DFT results

hydroxylated monoclinic HfO2(001), with 7.6 bridging OH per nm², then modified (OH replaced by Cl: 1.9 per nm²), recoil ejection of HfCl from the surface, kick along the outward normal to the group HfCl as a whole, which has 5 Hf-O bonds to the surface and whose Hf lies 2.25 Å below the highest atom, 1.06 nm² cell at 0 K, one trajectory after a recoil of 20.37 eV, the departing fragment being the kicked atoms with any ligands that hung on them, less any that have broken away
functional: r²SCAN molecular dynamics
remark: may be off, as the trajectory didn't conserve energy well
rise of the departing fragment (at 13.3 fs): 0.56 Å
rise of the departing fragment (at 25.3 fs): 1.02 Å
rise of the departing fragment (at 40.3 fs): 1.54 Å
rise of the departing fragment (at 56.8 fs): 2.04 Å
rise of the departing fragment (at 74.8 fs): 2.52 Å
rise of the departing fragment (at 95.8 fs): 3.02 Å